compound  symmetry  system  method  result
V₃SrO₇  Pnma  neutral Va_O center, site 8d at 0.05 0.55 0.74, O-rich  r2SCAN+U  change of net moment 0.0 μB
NiTaB₂(001) surface  Pnma  outermost layer B, subsurface Ta  DFT-r2SCAN  tensile surface stress averaged over directions 3.7 N/m